[r²SCAN] Pd-Ni-Cu compound PdNiCu₂ [No. 166], (101̄0) face, 6.7 Å film (remark: doubtful): work function φ = 4.7 eV